When the (110) surface of BaCuAs in I41md (9.4 Å film) is calculated with HSE06, the calculated band gap is 1.06 eV.